Simulation summary

With r²SCAN+rVV10, we obtain for nickel substituting for platinum (Ni_Pt) in Ag1 Au1 Pt1 Zn1 (P4mm, no. 99) (1 out of 8) a near-Fermi-level density of states (DOS, window half-width ≈ 0.4 eV) of 0.285 states/eV per atom.